tetragonal Co2OS (I-42d) was studied in DFT-PBEsol (remark: not the ground state; doubtful), where its density of states N(E) averaged over approximately E_F ± 0.2 eV equals 0.990 states/eV per atom. Within TPSS, CaCuTe2 (P4/mmm) is found to have a density of states N(E) averaged over approximately E_F ± 0.2 eV of 0.587 states/eV per atom and a mean carrier speed at the Fermi energy of 4.453 10⁵ m/s. Within DFT-r2SCAN, trigonal Sn3SeTe2 (P3m1) (P3m1 atomic arrangement with 33% mixed pairs) is found to have a volume of 31.3 Å3/atom. monoclinic intermetallic PtFePdNi (P2/m) was studied in DFT-r2SCAN, where its volume equals 13.5 Å3/atom. TiMnCoGa (F-43m) (-0.8% biaxial strain in the (001) plane) was studied in AM05, where its density of states N(E) averaged over approximately E_F ± 0.2 eV equals 1.639 states/eV per atom, its mean carrier speed at the Fermi energy equals 1.225 10⁵ m/s and its maximum local spin moment equals 0.000 Bohr magnetons. monoclinic palladium platinum cadmium selenide (Pd2PtCd2Se8) (C2/m) was studied in rSCAN, where its density of states N(E) averaged over approximately E_F ± 0.4 eV equals 0.273 states/eV per atom. Within r2SCAN+D3(BJ), orthorhombic hafnium oxide (HfO3) (Cmcm) (ε_biax = +1% in the (010) plane, all other strains zero) (remark: doubtful) is found to have a m_h* (harmonic average over directions) of 3.357 m_0. Within r2SCAN+rVV10, NbWMo2Te8 (Pmm2) is found to have a ρ of 7.896 g cm⁻³, an average nearest-neighbor distance ⟨d_NN⟩ of 2.732 Å, a lattice parameter along the a axis of 3.586 Å, a b lattice parameter of 14.08 Å, a unit-cell parameter c of 6.204 Å and an average distance from the Mo site to its 8 nearest neighbors of 2.943 Å.